MgZn3BeSe5 (P3m1, #156) was studied in r²SCAN, where its total magnetic moment per atom equals 0.00 Bohr magnetons per atom. Within r2SCAN+U, CrSiO3 (Pnma, #62) is found to have a total magnetic moment per atom of 0.00 Bohr magnetons per atom. PdPtSe2 (P42/m, #84) was studied in r²SCAN, where its total magnetic moment per atom equals 0.00 Bohr magnetons per atom. La7IrO12 (R-3, #148) was studied in HSE06, where its total magnetic moment per atom equals 0.00 Bohr magnetons per atom. Ti8C7 (Fm-3m, #225) was studied in r²SCAN, where its total magnetic moment per atom equals 0.00 Bohr magnetons per atom. Within r²SCAN, Ga7RhTi8O28 (P1) is found to have a total magnetic moment per atom of 0.00 Bohr magnetons per atom. Ti2MoSi(PO4)6 (R3, #146) was studied in r2SCAN+U+rVV10, where its total magnetic moment per atom equals 0.00 Bohr magnetons per atom. YInS2 (C2/m) was studied in r2SCAN+rVV10, where its total magnetic moment per atom equals 0.00 Bohr magnetons per atom. Within HSE06, Zn2TaN3 (Cmc21, #36) is found to have a total magnetic moment per atom of 0.00 Bohr magnetons per atom. Hf4Ti2TlPbB10 (Pmn21, #31) was studied in r²SCAN, where its total magnetic moment per atom equals 0.00 Bohr magnetons per atom. Within r²SCAN, CaIr2C (P4/mmm, #123) is found to have a total magnetic moment per atom of 0.00 Bohr magnetons per atom. MgRh2Pb2 (P-3m1, #164) was studied in r²SCAN, where its total magnetic moment per atom equals 0.00 Bohr magnetons per atom. HfRe (Pm-3m, #221) was studied in GGA-PBEsol, where its total magnetic moment per atom equals 0.00 Bohr magnetons per atom. Ca2CuO2Br (R-3m, #166) was studied in HSE06, where its total magnetic moment per atom equals 0.00 Bohr magnetons per atom. Within r²SCAN, Sr3In4Ga2As6 (C2/m, #12) is found to have a total magnetic moment per atom of 0.00 Bohr magnetons per atom. Within r²SCAN, Al7Ge2 (R-3m) is found to have a total magnetic moment per atom of 0.00 Bohr magnetons per atom.